(0001) face of beta-Si₃N₄ carrying 6.0 NH₂ and 6.0 NH groups per square nanometer, etch step (*N)2(*NH)SiF + HCl(g) + NH3(g) → (*N)2SiClF···*NH2 + NH3(g) (HCl adding across the Si-N back bond (to *NH), with NH3 as the proton's relay), 1.50 nm² slab model; transition-state theory on rev-vdW-DF2//r2SCAN+rVV10 (remark: r2SCAN+rVV10 missed its lab check on barriers; a higher saddle may lie on the way; a proton is already shared or passed in the adsorbed state; the saddle covers only a later part of the step); log10 of the rate constant of crossing the barrier in s⁻¹ (from the adsorbed state, 25 °C) -32.7; log10 of the rate constant of crossing the barrier in s⁻¹ (from the adsorbed state, 250 °C) -13.3; log10 of the rate constant of crossing the barrier in s⁻¹ (from the adsorbed state, 600 °C) -2.9
shorted capacitor of tetragonal (P42/nmc) HfO2 (100) between O-ended RuO2(100) electrodes, 8 cation planes thick, clamped to the polar phase's lattice, pseudocubic indices, fourfold axis in the plane along the polar phase's long axis, rutile RuO2 strained to fit the film, abrupt single-domain model; spin-polarized r2SCAN+rVV10 on geometries relaxed without spin (remark: not checked against measurements; the film's middle turned polar; an electrode reconstructed; an energy is sensitive to spin; an electrode reconstructed in the reference capacitor); energy relative to the same capacitor with a polar film -37 meV per formula unit